With r2SCAN+SOC, we obtain for ZnPt9La3B2 (No. 164) a density of states within about 0.4 eV of the Fermi level of 0.227 states/eV per atom.

Calculations on a H_O center (6-fold site) in MgBaO2 (No. 129) (site fraction 1/16) with r2SCAN+D3(BJ) (remark: doubtful) yield a net spin moment of the cell of 0.000 μB and a largest spin moment on one atom of 0.000 μB.

With DD-r2SCANH, we obtain for a S_N center in KDP-type H6AsNO4 (site fraction 1/4) (remark: doubtful: the cell's symmetry or starting geometry may have kept it from a lower structure) a calculated widest gap near the Fermi level of 3.731 eV, a calculated gap between filled and empty levels of 3.731 eV and a largest spin moment on one atom of 0.153 μB.

Calculations on a (10-10)-oriented surface of C14 Laves phase EuMg2 (16.2 Å thin film) with r2SCAN yield a net moment of 2.6 μB per atom.

Experiment gives bulk Sb2S3 (Pnma) a smallest direct gap of 1.72 eV (single crystal, optical absorption). Calculations on a two-dimensional crystal of Sb2S3 (No. 14) (number of layers: 1) with HISS yield a calculated smallest direct gap of 3.287 eV.

With PET-OMat-S (machine-learned potential), we obtain for a (001)-oriented surface of BiSn5Mg6 (No. 71) (21.7 Å thin film) a surface energy of 0.4 J/m².

Calculations on Mo6Ta2Ti (No. 162) with r2SCAN yield a lattice constant a of 7.725 Å, a lattice constant c of 2.808 Å, a density of 11.28 g/cm³, a mean distance to the nearest neighbour of 2.719 Å and a shortest distance between two atoms of 2.703 Å.

Calculations on a Sn_As center in Al3AgAs2Se2 (No. 115) (site fraction 1/8) with TASK yield a calculated widest gap near the Fermi level of 1.633 eV and a calculated gap between filled and empty levels of 0.000 eV.

With N12, we obtain for In6Cu4IrCo (No. 12) (remark: doubtful: it includes the strain energy of another functional's geometry) an energy of formation of 0.0 eV per atom.

With r2SCAN, we obtain for a Zr_Ta center in Nb2Ta2HfC5 (No. 166) (site fraction 1/8) a lattice constant a of 3.194 Å, a lattice constant c of 39.05 Å, a mean distance from the doped site to its 6 nearest neighbours of 2.289 Å and a change in volume per atom of 0.739 %.

With PBEsol, we obtain for Se substituting for I (3-fold site) in RbBeI3 (C2/m) (1 in 18) a net spin moment of the cell of 1 μB and a largest spin moment on one atom of 0.346 μB.

Calculations on a Cl_S center in Mg4STe3 (No. 31) (site fraction 1/4) with LDA yield a calculated widest gap near the Fermi level of 2.073 eV and a calculated gap between filled and empty levels of 0.000 eV.

Calculations on W2SeTe3 (P2/m) with r2SCAN yield a mean electron mass of 0.49 electron masses.

With MGGAC, we obtain for a thin (100)-oriented layer of CuHfSc (roughly 8 Å in thickness, outermost Cu sites occupied by Ni) a work function of 3.7 eV.

With HSE06, we obtain for a (100)-oriented surface of GaCu2AsSe4 (No. 121) (14.2 Å thin film) a calculated band gap of 0.4 eV.

With LAK, we obtain for Ni3Pt2GeSi3 (No. 38) (remark: doubtful: it includes the strain energy of another functional's geometry) an energy of formation of -0.3 eV per atom.

With SevenNet-l3i5 (machine-learned potential), we obtain for BiRuPb2O6 (No. 14) (remark: not the ground state) a shear modulus (Hill average) of 30.91 GPa, a Young's modulus (Hill average) of 85.35 GPa, a Poisson's ratio (Hill average) of 0.380, a longitudinal speed of sound in a polycrystal of 4.170 km/s, a transverse speed of sound in a polycrystal of 1.833 km/s and an elastic Debye temperature of 250.9 K.

With EAM (force field), we obtain for Pt3CuNiAl3 (I4mm) (remark: doubtful: it relaxed to a cell whose proportions differ from the given one's by over 8%) a shear modulus (Hill average) of 53.32 GPa, a Young's modulus (Hill average) of 143.9 GPa, a highest zone-centre vibration of the computed cell of 345.0 cm⁻¹, an energy of mixing from Pt3Cu2Al3 and Pt3Ni2Al3 in the P4mm structure of -0.299 meV/atom, a Poisson's ratio (Hill average) of 0.349 and a longitudinal speed of sound in a polycrystal of 4.479 km/s.

With DD-r2SCANH, we obtain for Ga2B3P5 (No. 8) a calculated band gap of 1.3 eV.

Calculations on a (100)-oriented surface of MoWNb (No. 12) (7.8 Å thin film) with HISS+SOC yield a work function of 4.0 eV.

Calculations on a (010) film of MoRuNi (about 8 Å thick (on the ordered crystal's own axes)) with HISS yield a density of states within about 0.2 eV of the Fermi level of 0.587 states/eV per atom.

Calculations on Nb2CoIr5 (I4/mmm) with LDA (remark: doubtful: it includes the strain energy of another functional's geometry) yield an energy of mixing from NbIr3 and NbCo3 in the Pm-3m structure of 19.14 meV/atom.

Calculations on an Al_Zn center (next to 12 Zn) in Zn7Pd (No. 225) (site fraction 1/28) with BEEF-vdW (remark: doubtful: it includes the strain energy of another functional's geometry) yield a substitution energy of 0.2 eV.

With HSE06+D3(BJ), we obtain for a two-dimensional crystal of NiTaTe2 (No. 53) (number of layers: 1) a calculated band gap of 0.0 eV.